Calculated properties

HSE gives the La-Ti pair (LaHf–TiHf) in ordered Hf$_{0.5}$Zr$_{0.5}$O$_{2}$ in #7 (ordered phase of the alloy, minimum-energy defect configuration at each q) (remark: not checked against measurements) a ΔE$_{form}$ at ε$_{vol}$ = -1.5% (hydrostatic), q = -1, E$_{F}$ at VBM of 227 meV, a ΔE$_{form}$ at ε$_{vol}$ = +1.5% (hydrostatic), q = -1, E$_{F}$ at VBM of -233 meV, a strain-induced shift in formation energy under -2% in-plane biaxial strain on (001), q = -1, E$_{F}$ = E$_{VBM}$ of 342 meV, a strain-induced shift in formation energy under +2% in-plane biaxial strain on (001), q = -1, E$_{F}$ = E$_{VBM}$ of -438 meV, a change in defect formation energy at -1% strain under uniaxial stress along [100], charge state -1, Fermi level at the VBM of 55 meV and a change in defect formation energy at +1% strain under uniaxial stress along [100], charge state -1, Fermi level at the VBM of -68 meV. HSE predicts that the Li-S pair (LiGa–SO) in β-gallium(III) oxide (most stable geometry for each charge state) (remark: not checked against measurements) has a ΔE$_{form}$ at ε$_{vol}$ = -1.5% (hydrostatic), q = +2, E$_{F}$ at VBM of 217 meV, a ΔE$_{form}$ at ε$_{vol}$ = +1.5% (hydrostatic), q = +2, E$_{F}$ at VBM of -229 meV, a strain-induced shift in formation energy under -2% in-plane biaxial strain on (001), q = +2, E$_{F}$ = E$_{VBM}$ of 40 meV, a strain-induced shift in formation energy under +2% in-plane biaxial strain on (001), q = +2, E$_{F}$ = E$_{VBM}$ of 80 meV, a change in defect formation energy at -1% strain under uniaxial stress along [100], charge state +2, Fermi level at the VBM of -83 meV and a change in defect formation energy at +1% strain under uniaxial stress along [100], charge state +2, Fermi level at the VBM of 85 meV. HSE gives the C-N pair (C$_{\mathrm{i}}$–N$_{\mathrm{i}}$) in 4H-silicon carbide (most stable geometry for each charge state) (remark: not checked against measurements) a ΔE$_{form}$ at ε$_{vol}$ = -1.5% (hydrostatic), q = -1, E$_{F}$ at VBM of 428 meV, a ΔE$_{form}$ at ε$_{vol}$ = +1.5% (hydrostatic), q = -1, E$_{F}$ at VBM of -416 meV, a strain-induced shift in formation energy under -2% in-plane biaxial strain on (001), q = -1, E$_{F}$ = E$_{VBM}$ of 1087 meV, a strain-induced shift in formation energy under +2% in-plane biaxial strain on (001), q = -1, E$_{F}$ = E$_{VBM}$ of -1209 meV, a change in defect formation energy at -1% strain under uniaxial stress along [100] for charge state -1, most favorable orientation, Fermi level at the VBM of 33 meV and a change in defect formation energy at +1% strain under uniaxial stress along [100] for charge state -1, most favorable orientation, Fermi level at the VBM of -461 meV. HSE gives Mn on Ga's site next to interstitial H in wurtzite GaN in P63mc (in its lowest form at each charge) (remark: not checked against measurements) a ΔE$_{form}$ at ε$_{vol}$ = -1.5% (hydrostatic), q = +1, E$_{F}$ at VBM of 137 meV, a ΔE$_{form}$ at ε$_{vol}$ = +1.5% (hydrostatic), q = +1, E$_{F}$ at VBM of -135 meV, a strain-induced shift in formation energy under -2% in-plane biaxial strain on (001), q = +1, E$_{F}$ = E$_{VBM}$ of 261 meV, a strain-induced shift in formation energy under +2% in-plane biaxial strain on (001), q = +1, E$_{F}$ = E$_{VBM}$ of -109 meV, a change in defect formation energy at -1% strain under uniaxial stress along [100] for charge state +1, most favorable orientation, Fermi level at the VBM of 50 meV and a change in defect formation energy at +1% strain under uniaxial stress along [100] for charge state +1, most favorable orientation, Fermi level at the VBM of -54 meV.